Simulation summary

* cubic ZnS, aluminum incorporated on the zinc sublattice, charge +1, atom: S with 1 Al at 2.27 Å and 3 Zn at 2.40 Å, 2.3 Å from the defect: r2SCAN ΔSCF (remark: such values missed their lab check, which had only other elements) S 2p core-level binding energy shift from the defect-free crystal 0.77 eV, initial-state contribution to the S 2p core-level shift relative to the perfect crystal 0.71 eV, final-state contribution to the S 2p core-level shift relative to the perfect crystal 0.06 eV